At the r2SCAN+rVV10 level, the reaction GaMe3 → GaMe2* + Me* (dissociative adsorption) on bare Ge(100), with buckled dimers (p(2×2)) (1.28 nm² cell) (remark: not checked against measurements) shows a binding energy before reaction (negative if bound) of -0.53 eV, a reaction energy relative to the separated reactants of -2.06 eV and a reaction energy ΔE, separated reactants → product, at the most favorable site found of -2.12 eV. At the HSE06 ΔSCF on r2SCAN+rVV10 geometries level, a C atom (bonded to 2 N, and to Si of the surface) of intact adsorbed 1,3-dimethylimidazol-2-ylidene on amorphous SiO2 with 4.1 F per nm² (coverage 0.69 per nm²) (remark: its lab check passed, but had no case like this; one small patch, and a learned potential made the glass; the surface is metastable, as it has a lower form) shows a binding energy E$_{b}$ of the carbon 1s level with respect to the vacuum level of the surface without adsorbates (calibrated to one measured line) of 292.45 eV.